First-principles data

With r2SCAN+rVV10, we obtain for an O atom (bonded to H and C; donating an H bond to O) of intact adsorbed acetylacetone (enol) on adsorbate-free β-Ga2O3(010) (adsorbate coverage of 0.73 per nm²) (remark: the surface is metastable, as it has a lower form; at best metastable, as a reacted form is lower; a bond of the surface opens) a d_O-H of 0.98 Å, a d_O-C of 1.39 Å, a H···O distance as donor D in D–H···O of 1.91 Å and a height relative to the topmost heavy atom of the surface before adsorption of 2.2 Å.

With r2SCAN+rVV10, we obtain for a surface O atom (bonded to H and Si, and to Hf of the adsorbate; 0.1 Å above the adsorbate-free surface's top heavy atom) beside the adsorbed product of the step O-Hf(NEtMe)3* + HCOOH → O-Hf(NEtMe)2(O2CH)* + HNEtMe (earlier: Hf(NEtMe)4 binds at O-H and loses NEtMe as HNEtMe) on α-cristobalite SiO2(101) with 4.9 single silanols per nm² (coverage 0.61 per nm²) (remark: the product may have lower forms) a d_O-H of 0.96 Å, a d_O-Si of 1.67 Å and a surface–adsorbate O–Hf bond length of 2.47 Å.

Calculations on a surface O atom (bonded to H and 3 Hf; donating an H bond to O; 1.4 Å below the adsorbate-free surface's top heavy atom) beside reacted hexafluoroacetylacetone (enol) (split into C5HF6O2 (on Hf) and H (on O)) on hydroxylated monoclinic HfO2(-111), with 2.3 terminal OH, 2.3 bridging OH and 2.3 H2O per nm² (coverage 0.76 per nm²) with r2SCAN+rVV10 (remark: other products may be lower) yield a d_O-H of 1.00 Å, a minimum bond distance r_min(O–Hf) of 2.14 Å, a d_max(O–Hf) of 2.36 Å and a H···O distance as donor D in D–H···O of 1.56 Å.

Calculations on a surface O atom (bonded to H and 3 Y; 0.5 Å below the adsorbate-free surface's top heavy atom) beside reacted EtSH (split into C2H5S (on Y) and H (on O)) on fluorinated bixbyite Y2O3(111) with a bridging fluorine density of 3.1 × 10¹⁴ cm⁻² (adsorbate coverage of 0.52 per nm²) with r2SCAN+rVV10 (remark: other products may be lower) yield a d_O-H of 0.96 Å, a minimum bond distance r_min(O–Y) of 2.38 Å and a d_max(O–Y) of 2.47 Å.